DFT results

rock salt ZnO with Li on 8.33% of the cation sites and B on 8.33% of the cation sites, stress-free, one quasi-random Zn40Li4B4O48 cell by r2SCAN+rVV10 → effective coordination number of O 4.3, mean bond length of O 1.914 Å
strontium and tungsten co-doped ZrO2, monoclinic P21/c polymorph, 6.25% and 6.25% of cation sites respectively, zero pressure, one Zr28Sr2W2O64 SQS by r2SCAN+rVV10 → effective coordination number of O 3.2, mean bond length of O 2.129 Å
non-polar orthorhombic (Pbcn) HfO2 with Mg on 6.25% of the cation sites and Nb on 12.5% of the cation sites, stress-free, one quasi-random Hf26Nb4Mg2O64 cell by r2SCAN+rVV10 → effective coordination number of O 2.8, mean bond length of O 2.062 Å
polar orthorhombic (Pca21) Hf0.5Zr0.5O2 with Al on 12.5% of the cation sites and compensating vacancies on 3.12% of the O sites, clamped to the polar phase's (001) plane at 0% biaxial strain, in its own lowest orientation, one quasi-random Hf14Zr14Al4O62 cell by r2SCAN+rVV10 (remark: the best-oriented polar phase is strongly distorted) → effective coordination number of O 3.1, mean bond length of O 2.088 Å
Tb-doped m-Hf0.5Zr0.5O2 (P21/c), 18.8 cat% Tb, with 4.69% compensating O vacancies, zero pressure, one Hf13Zr13Tb6O61 SQS by r2SCAN+rVV10 → effective coordination number of O 3.3, mean bond length of O 2.146 Å
Ta,N-codoped t-Hf0.5Zr0.5O2 (P42/nmc) with 12.5% Ta on the cation sublattice and 6.25% N on the anion sublattice, zero pressure, one Hf14Zr14Ta4O60N4 SQS by r2SCAN+rVV10 (remark: the tetragonal cell is distorted, and is tetragonal only on average; the atoms moved further after the cell was relaxed, which leaves some stress) → effective coordination number of O 3.2, mean bond length of O 2.128 Å, effective coordination number of N 3.0, mean bond length of N 2.054 Å
antipolar orthorhombic (Pbca) Hf0.5Zr0.5O2 with Ga on 12.5% of the cation sites and compensating vacancies on 3.12% of the O sites, clamped to the polar phase's (111) plane at 0% biaxial strain, in its own lowest orientation, one quasi-random Hf14Zr14Ga4O62 cell by r2SCAN+rVV10 → effective coordination number of O 3.3, mean bond length of O 2.118 Å
(Ca, Mo):HfO2, antipolar orthorhombic Pbca, Ca/(all cations) = 3.12%, Mo/(all cations) = 3.12%, zero pressure, one Hf30CaMoO64 SQS by r2SCAN+rVV10 → effective coordination number of O 3.4, mean bond length of O 2.124 Å
tetragonal (P42/nmc) HfO2 with La on 3.12% of the cation sites and V on 3.12% of the cation sites, stress-free, one quasi-random Hf30LaVO64 cell by r2SCAN+rVV10 (remark: the tetragonal cell is distorted, and is tetragonal only on average) → effective coordination number of O 3.1, mean bond length of O 2.109 Å
germanium and tin co-doped ZrO2, monoclinic P21/c polymorph, 6.25% and 6.25% of cation sites respectively, zero pressure, one Zr28Ge2Sn2O64 SQS by r2SCAN+rVV10 → effective coordination number of O 3.2, mean bond length of O 2.111 Å
lanthanum and phosphorus co-doped HfO2, monoclinic P21/c polymorph, 6.25% and 6.25% of cation sites respectively, zero pressure, one Hf28La2P2O64 SQS by r2SCAN+rVV10 → effective coordination number of O 2.9, mean bond length of O 2.050 Å
antipolar Pbca Hf0.5Zr0.5O2 co-doped with 3.12% Sc on the cation sublattice and 1.56% H on the anion sublattice, zero pressure, one Zr16Hf15ScO63H SQS by r2SCAN+rVV10 → effective coordination number of O 3.5, mean bond length of O 2.138 Å, effective coordination number of H 2.9, mean bond length of H 2.180 Å
polar orthorhombic (Pca21) Hf0.5Zr0.5O2 with Ce on 12.5% of the cation sites, epitaxial constraint: polar phase (111), biaxial strain +2%, orientation of lowest energy for this phase, 1 SQS, Hf14Zr14Ce4O64 by r2SCAN+rVV10 → effective coordination number of O 3.3, mean bond length of O 2.163 Å
Gd-doped m-Hf0.75Zr0.25O2 (P21/c), 6.25 cat% Gd, with 1.56% compensating O vacancies, zero pressure, one Hf23Zr7Gd2O63 SQS by r2SCAN+rVV10 → effective coordination number of O 3.4, mean bond length of O 2.134 Å
(Mg, Ta):ZrO2, antipolar orthorhombic Pbca, Mg/(all cations) = 3.12%, Ta/(all cations) = 6.25%, zero pressure, one Zr29Ta2MgO64 SQS by r2SCAN+rVV10 → effective coordination number of O 3.4, mean bond length of O 2.138 Å
Y,F-codoped t-Hf0.5Zr0.5O2 (P42/nmc) with 12.5% Y on the cation sublattice and 6.25% F on the anion sublattice, zero pressure, one Hf14Zr14Y4O60F4 SQS by r2SCAN+rVV10 → effective coordination number of O 3.4, mean bond length of O 2.158 Å, effective coordination number of F 2.3, mean bond length of F 2.144 Å
polar o-HfO2 co-doped on the cation sublattice with Mg (3.12%) and W (3.12%), zero pressure, one Hf30MgWO64 SQS by r2SCAN+rVV10 → effective coordination number of O 3.4, mean bond length of O 2.119 Å